| Formula | Case | Theory | Remark | Cu 2p3/2 binding energy shift relative to the substrate peak [eV] |
|---|---|---|---|---|
| pristine Cu₂O(111) | surface Cu atom (bonded to 2 O; 1.1 Å below the adsorbate-free surface's top heavy atom; one of 2 alike) beside reacted AlMe3 (split into CH3Al (on O), CH3 (on O) and CH3CuO (with CuO from the slab, with no bond to the surface)), coverage 0.81 per nm² | HSE06 ΔSCF on r2SCAN+rVV10 geometries | its lab check passed, but had no case like this; another termination may be more stable; the surface is metastable, as it has a lower form; includes a rearrangement of the slab; other products may be lower; less sure for a transition metal in a compound | 0.17 |